Computed values

In7 Ir1 O8 Ta1 (F-43m, no. 216) by DFT (r2SCAN) -> V/N 16.3 Å³/atom
Ag13Sb2 (P-1) by DFT (r2SCAN) -> V_zz(Sb) 4.59 ×10²¹ V/m², η of the EFG at Sb 0.67, abs(C_Q) for Sb 60.2 MHz, highest NQR transition frequency for Sb 16.8 MHz
Au8 Cu2 Ge1 (Immm, no. 71) by DFT (r2SCAN) -> abs(C_Q) for Ge 15.9 MHz, highest NQR transition frequency for Ge 2.64 MHz
Ag1 K1 Na2 O2 (Pnnm, no. 58) by r²SCAN+SOC -> spin-orbit-induced spin splitting in the valence band 0.00 meV, spin-splitting coefficient α_VB 0.00 eV Å, conduction-band spin splitting 0.00 meV, spin-splitting parameter α of the conduction band 0.00 eV Å
Ca3 Cu2 Ge3 (Cmcm, no. 63) by DFT (r2SCAN) -> DOS at the Fermi level 0.37 per eV per atom
Cu3 Ga1 S4 (I-42m, no. 121) by DFT (r2SCAN) -> real part of the dielectric function at 633 nm 0.10, imaginary part of the dielectric function at 633 nm 0.66
La3O3Cl (R-3) by DFT (r2SCAN) -> m_h* (ab plane) 2.6 m_e, hole effective mass along [001] 7.8 m_e
ThPuS2 (R-3m) by DFT (r2SCAN) -> V/N 22.9 Å³/atom